Computed values

Ti3CrCN (Amm2) (spins up-up-down) was studied in HSE, where its magnetic moment equals 0.04 μB per atom.
Within GGA-PBEsol, tetragonal Co3Rh2 (I4/mmm, No. 139) is found to have a magnetic moment of 1.01 μB per atom.
Within r²SCAN, CrAu2Ni (I-4m2) is found to have a magnetic moment of 0.00 μB per atom.
Within r²SCAN, tetragonal Al2Co5Ti3 (P4/mmm, No. 123) (-1.2% (001) biaxial strain) (remark: doubtful) is found to have a magnetic moment of 0.32 μB per atom.
rhombohedral AgCo3Ru (R3m, No. 160) was studied in MS1, where its magnetic moment equals 1.11 μB per atom.
FePd7 (Fm-3m) (+0.75% biaxial strain in the (110) plane) was studied in LDA, where its magnetic moment equals 0.62 μB per atom.
Within r²SCAN, B2 FeCo (Pm-3m, No. 221) (+0.8% axial strain in the [001] direction) is found to have a magnetic moment of 2.41 μB per atom. When unstrained FeCo (Pm-3m) is measured, the saturation moment per atom is 2.5 μB (0 K).
Within HSE, cubic Co4IrZr (F-43m, No. 216) (+1.5% [001] uniaxial strain, lateral dimensions fixed) is found to have a magnetic moment of 1.42 μB per atom.
Within GGA-PBEsol, rhombohedral HgCo2RhSc4 (R-3m, No. 166) (+2.4% (0001) biaxial strain) is found to have a magnetic moment of 0.08 μB per atom.
Within HSE12s, orthorhombic NiCoFe2Ge8 (Immm, No. 71) (-1.6% (010) biaxial strain) is found to have a magnetic moment of 0.22 μB per atom.
CsRbIrCl4Br2 (I-4m2) was studied in r²SCAN, where its magnetic moment equals 0.11 μB per atom.
monoclinic OsS2Br12 (C2/m, No. 12) was studied in HSE12s, where its magnetic moment equals 0.13 μB per atom.